According to ωB97M-V//ωB97X-D3(BJ), gaseous InMe(OiPr) (name: isopropoxo(methyl)indium) has an In 5s character of the excess-electron orbital in the relaxed anion of 34 %, an In 5p character of the excess-electron orbital in the relaxed anion of 30 %, a C 2p character of the excess-electron orbital in the relaxed anion of 23 %, a C 2s character of the excess-electron orbital in the relaxed anion of 4 %, a fraction of the relaxed anion's excess-electron orbital outside the occupied free-atom shells of 4 % and an RMS orbital radius of the additional electron in the relaxed negative ion of 2.2 Å.

According to HSE06-D3(BJ)//r2SCAN+rVV10, the reaction [C2H3O2]* + HfCp2Me2 → Me* + [C2H3O2]Hf(C5H5)2Me (HfCp2Me2 = bis(cyclopentadienyl)dimethylhafnium) at a full inhibitor layer of acetic acid (bound by AcOH + OH* → C2H3O2* + H2O; 3.4 per nm²) on non-crystalline SiO2 with 4.1 surface OH groups per square nanometer (cell footprint 1.45 nm²) (remark: not checked against measurements; one patch of a glass that a learned potential made; the separated products may be too high; the slab has a lower form) has a reaction energy including product desorption, relative to the separated reactants of -0.85 eV.

At the transition-state theory on rev-vdW-DF2//r2SCAN+rVV10 (no better than guessing on published processes) level, the initial uptake of RuO4 with no inhibitor on Cu2O(100) representing native copper oxide (bridging OH density 5.6 nm⁻²) versus a-SiO2 (OH density 4.1 nm⁻²) (P_prec = 10 Pa) (remark: this method missed its lab check on sticking probabilities; first steps on ideal surfaces, not a film's selectivity; one patch of a glass that a learned potential made; the limits are for a further step that takes 1 s or no time; the slab has a lower form; this approach missed its lab check on selectivity; uptake on oxidised Cu may be too high) shows a log₁₀ of uptake rate on oxidized Cu over SiO2 (lower limit, 150 °C) of 12.2, a log₁₀ of uptake rate on oxidized Cu over SiO2 (lower limit, 250 °C) of 3.5, a log₁₀ of uptake rate on oxidized Cu over SiO2 (lower limit, 350 °C) of 0.8, an upper end of the estimated range of log10 of the oxidized Cu to SiO2 uptake rate ratio at 150 °C of 24.7, an upper end of the estimated range of log10 of the oxidized Cu to SiO2 uptake rate ratio at 250 °C of 23.1 and an upper end of the estimated range of log10 of the oxidized Cu to SiO2 uptake rate ratio at 350 °C of 21.9.

At the HSE06 (relaxed in HSE06) level, substitutional N at the O site in a-InGaZnO with In:Ga:Zn = 1:2:1 (remark: a learned potential made the glass; not checked against measurements, and a related check on crystals missed) shows a standard deviation over sites of the effective correlation energy U of 0.81 eV.

According to scalar-relativistic Hartree-Fock, a free pair of neutral carbon and xenon atoms (lowest electronic state found, relative to the separated-atom limit) (remark: not checked against measurements) has an interatomic potential at 1.6 Å of 6.517 eV, an interatomic potential at 1.8 Å of 3.254 eV, an interatomic potential at 2 Å of 1.775 eV, an interatomic potential at 2.2 Å of 1.016 eV and an interatomic potential at 2.4 Å of 0.588 eV.

According to r2SCAN ΔSCF on r2SCAN+rVV10 geometries, an F atom (in C5HF6O2; bonded to C; F-C 1.35 Å; one of 3 alike) of reacted hexafluoroacetylacetone (enol) (split into C5HF6O2 (on Ga and O) and H (on O)) on pristine β-Ga2O3(010) (areal coverage of 0.73 per square nanometer) (remark: not checked against measurements; the surface is metastable, as it has a lower form; other products may be lower) has a chemical shift ΔEb of the F 1s photoelectron line against C-bonded F (1.35 Å from its heavy-atom neighbour) in hexafluoroacetylacetone vapour of -1.11 eV, an initial-state part of the F 1s shift (relative to F bonded to C in gaseous Hhfac, 1.35 Å from its heavy neighbour) of -0.15 eV and a final-state (screening) part of the F 1s shift (relative to F bonded to C in gaseous Hhfac, 1.35 Å from its heavy neighbour) of -0.96 eV.

According to PBEsol, fluorine hopping between interstitial positions in hexagonal La2O3 [P-3m1, No. 164] (path: the lowest for long-range travel within one plane, charge -1) (remark: not checked against measurements) has a lowest principal value of the migration dipole tensor, P_saddle − ⟨P_ground⟩ with the ground state averaged over its orientations (positive when it dilates the lattice) of 5.0 eV, a ΔP2 (ΔP1 ≤ ΔP2 ≤ ΔP3), principal values of the saddle-point elastic dipole minus the orientation-averaged ground-state dipole, positive = expansive of 10.6 eV and a highest principal value of the activation elastic dipole tensor (saddle point minus orientation-averaged ground state, positive for expansion) of 20.9 eV.

At the PBEsol level, the Σ43 (335)[1-10] symmetric tilt grain boundary in fluorite NiSi2 (remark: not checked against measurements) shows a work of separation per unit area of 1.97 J/m^2.

At the r2SCAN level, an O atom (neighbours Ga at 1.88 Å (which has 4 O), Zn at 1.92 Å (4 O), Ga at 1.94 Å (4 O), Ga at 2.34 Å (5 O); 2.44 Å from the defect) at an O vacancy holding two H (charge +1; as two H on metals; the missing O was bonded to 2 In and 2 Zn; nearest metals In at 2.0 Å, In at 2.2 Å, Zn at 2.2 Å, Zn at 2.3 Å and Ga at 3.4 Å) in amorphous InGaZnO4 of low density (5.24 g/cm³) (remark: a learned potential made the glass; this form is never the stable one in HSE06) shows an oxygen-17 isotropic hyperfine coupling (HFC) of -21.1 MHz, a principal ¹⁷O HFCC (smallest in magnitude) of -4.9 MHz, an intermediate-magnitude principal value of the ¹⁷O hyperfine tensor of -5.4 MHz and an oxygen-17 principal hyperfine parameter A of largest magnitude of -52.9 MHz.

According to LAK on r2SCAN geometries, InGaZnO4 in the R3m structure with 25% Ce occupancy of the Ga positions (dopant density 3.1×10²¹ cm⁻³) (crystalline, separate Ga and Zn layers, periodic dopants (q = 0), undoped r2SCAN cell, w/o SOC) (remark: not checked against measurements; the band is ill-defined, so it's taken as rigid; dopant states pin the Fermi level, so the carrier count is an estimate) has an εF − εc of 0.669 eV.

According to transition-state theory on optB88-vdW//r2SCAN+rVV10, the reaction MoO2Cl2 → MoO2Cl* + Cl* at a full inhibitor layer of 2,2,6,6-tetramethyl-3,5-heptanedione (enol) (bound by Hthd → C11H19O2* + ½ H2; 1.3 per nm²) on Mo (110), bare (1.54 nm² periodic slab, gas held at 10 Pa) (remark: not checked against measurements; an upper limit; with estimated vibrations) has a log10 of the reaction probability at 400 °C of 0.0.

According to PBE0-D3(BJ)//ωB97X-D3(BJ), gaseous B(CF3)3 (name: tris(trifluoromethyl)borane) (remark: not checked against measurements) has an electron affinity (vertical) of 2.23 eV, an adiabatic EA of 2.71 eV and an anion vertical detachment energy of 3.25 eV.

According to ωB97M(2) with measured sublimation enthalpies, the reaction Ru(acac)2(CO)2(g) + 25 O3(g) → Ru(s) + 12 CO2(g) + 25 O2(g) + 7 H2O(g) (acac: acetylacetonate) (remark: the same calculation in ωB97M-V missed its lab check) has a reaction enthalpy at 298 K of -100.12 eV.

At the PBE0-D3(BJ)//ωB97X-D3(BJ) level, the product complex of the gas-phase silylation MoH2Cp2 + SiH4 → MoH2(SiH3)Cp + CpH (spin-zero state) (remark: not checked against measurements) shows a ΔH(298 K) relative to separated reactants of -12.8 kJ mol⁻¹.

At the ωB97M-V//ωB97X-D3(BJ) level, the gas-phase ion-pair formation e⁻ + MeN=CH2 → H2CN⁺ (rearranged) + CH3⁻ + e⁻ (parent molecule: N-methylmethanimine) (remark: not checked against measurements) shows a thermochemical threshold at 0 K of 10.41 eV.

At the LAK on r2SCAN geometries level, an O atom (bonded to 4 In; 3.08 Å from the defect) at an O vacancy holding two H (charge +2; as one H on metal and a hydroxyl; the missing O was bonded to 4 In; nearest metals In at 2.0 Å, In at 2.1 Å, In at 2.7 Å, In at 2.8 Å and In at 3.8 Å) in In2O3 (amorphous) (remark: such values missed their lab check; a learned potential made the glass; the sign means little, as η is near 1) shows a ¹⁷O quadrupolar coupling constant C_Q of 2.74 MHz.